DFT results

Formula; Symmetry; System; Method; Remark; Result
wurtzite BeO; P63mc, No. 186; Ru interstitial, with the pure elements as reservoirs; r2SCAN with HSE06 band edges; "a lower state may be missing; an unsure finite-size correction; not checked against measurements"; "formation energy ΔEf with the Fermi level at the center of the bandgap 12.08 eV; thermodynamically stable charge state at EF = E_VBM + Eg/2 2 e"
β-Si3N4(0001) (6.0 NH2/nm², 6.0 NH/nm²); -; "F atom (in C5HF6O2, which has no bond to the surface; bonded to C; one of 6 alike) of reacted hexafluoroacetylacetone (enol) (split into C5HF6O2 (with no bond to the surface) and H (on N)), coverage 0.67 per nm²"; PBEsol ΔSCF on r2SCAN+rVV10 geometries; "not checked against measurements; other products may be lower"; F 1s CLS w.r.t. the C-bound F site of gas-phase H(hfac) (heavy-neighbour distance 1.35 Å) -2.39 eV